In2TeS4 in Pnna, no. 52 by r2SCAN+rVV10 => magnetic moment per atom 0.0 μB/atom
KCu2TaSe4 in Ama2, no. 40 by r²SCAN => magnetic moment per atom 0.0 μB/atom